Computed values

| formula | space group | case | method | remark | result | expt. |
|---|---|---|---|---|---|---|
| magnesium cadmium telluride Mg4CdTe5 | I-4 | - | HSE06 hybrid DFT | - | computed bandgap 2.95 eV | - |
| strontium mercury zinc oxide Sr11HgZn24O36 | P2/m | - | HSE06 hybrid DFT | - | E_form -1.82 eV atom⁻¹ | - |
| Pd2CuAg intermetallic | R-3m | - | r2SCAN meta-GGA | - | G-modulus 53 GPa; elastic modulus 143 GPa | - |
| copper telluride Cu2Te3 | C2/m | (111)-oriented surface | rev-vdW-DF2 | - | electron work function 4.86 eV | - |
| cubic RbNbO3 | - | - | GGA-PBEsol | - | net magnetic moment μ 0.00 μB per atom | - |
| Na2ZnGeO4 | Pna21 | - | r2SCAN meta-GGA | - | net magnetic moment μ 0.00 μB per atom | - |
| yttrium scandium oxide Y3Sc7O14 | Cm | (001)-oriented surface | r2SCAN meta-GGA | - | surface energy σ 1.15 J/m2 | - |
| Cs3AlP2 | C2/m | - | HSE06 hybrid DFT | - | computed Eg (direct) 1.90 eV | - |
| LiMgNiZn3 | P63mc | (10-10) surface | r2SCAN meta-GGA | on (10−10), next to Mg and Zn | dissociative chemisorption energy of H2 with fragments on neighbouring sites at the r²SCAN level -0.43 eV | - |
| calcium iron oxide Ca2Fe10O17 | P321 | - | r2SCAN+U | - | B0 157 GPa | - |
| CsCdThPSe2 | Cmcm | elements: metals | r2SCAN+rVV10 | - | minimum site-exchange energy of two unlike atoms 3.02 eV | - |
| Ni5InBi2 | I4/mmm | - | r2SCAN meta-GGA | - | G-modulus 22 GPa; elastic modulus 57 GPa | - |
| Fe2PdPt intermetallic | P4/mmm | (101)-oriented surface | r2SCAN meta-GGA | - | surface energy σ 2.09 J/m2 | - |
| MgSiF6 | Fm-3m | - | r2SCAN meta-GGA | - | mean atomic volume 12.2 Å3/atom | - |
| BaSi5PN9 | Cm | - | HSE06 hybrid DFT | - | computed Eg (direct) 5.50 eV; computed electronic band gap Eg with SOC included 5.25 eV | - |
| Ca2Ti4O7 | I4/mmm | - | r2SCAN meta-GGA | - | calculated density 4.07 g/cm3; energy above the convex hull of competing phases 91 meV atom⁻¹; cohesive energy of the solid 6.32 eV atom⁻¹; DOS at the Fermi level 0.29 per eV per atom | - |
| TiNiRh2 intermetallic | P63/mmc | - | r2SCAN meta-GGA | - | mean atomic volume 13.2 Å3/atom | - |
| cubic AlV2O4(310) surface | - | - | r2SCAN meta-GGA | - | surface energy σ 2.01 J/m2 | - |
| PdTi2AsTe2 | R-3m | (0001) surface | r2SCAN meta-GGA | - | surface energy σ 0.35 J/m2 | - |
| SrNdGaO4 | P21/c | - | r2SCAN meta-GGA | - | mean atomic volume 14.2 Å3/atom | - |
| strontium scandium hafnium nitride SrScHf2N4 | Imma | - | r2SCAN meta-GGA | - | G-modulus 147 GPa; elastic modulus 356 GPa | - |
| RbLiCuPO4 | P32 | - | r2SCAN meta-GGA | - | mean atomic volume 13.7 Å3/atom | - |
| nickel titanium oxide NiTi9O15 | P-1 | - | r2SCAN meta-GGA | - | G-modulus 87 GPa; elastic modulus 232 GPa | - |
| O3-type NaFeO2 | - | - | r2SCAN meta-GGA | - | E_form -1.74 eV atom⁻¹ | formation enthalpy = -698 kJ/mol (trigonal, 298 K) |
| silver tantalum oxide AgTaO3 | C2/c | - | HSE06 hybrid DFT | - | net magnetic moment μ 0.00 μB per atom | - |
| Pt4Sn intermetallic | P4/m | - | GGA-PBEsol | - | B0 241 GPa | - |
| potassium lead oxide K2PbO2 | P-1 | F(O) | derived from HSE06, and from the study of a defect (r2SCAN, against HSE06's band edges, with one trapped carrier's self-interaction removed) | - | formation energy of the donor in its ionized state for EF at the bottom of the conduction band 2.05 eV | - |
| KAcMnWO6 | Pc | - | HSE06 hybrid DFT | - | maximum local moment m_max 4.21 μ_B; saturation magnetization 0.00 T; min(E_non-FM) − EFM -8 meV per magnetic atom | - |
| barium tin sulfide Ba3SnS5 | Pnma | (100)-oriented surface | r2SCAN meta-GGA | - | surface energy σ 0.40 J/m2 | - |
| TlSbO3 | R-3 | - | HSE06 hybrid DFT | - | computed Eg (direct) 3.39 eV | - |
| scandium telluride Sc5Te8 | C2/m | (100)-oriented surface | r2SCAN+rVV10 | - | surface energy σ 0.59 J/m2 | - |
| Ba3H5I | Cmcm | K(Ba) | the study of a defect (r2SCAN, against HSE06's band edges) | - | defect formation energy for a midgap Fermi level, minimized over the allowed atomic chemical potentials 1.65 eV | - |